[HSE06+D3] Ba2Sr2Cu2MgScO5TeSeF in P4/nmm: net spin moment = 0.00 μ_B/atom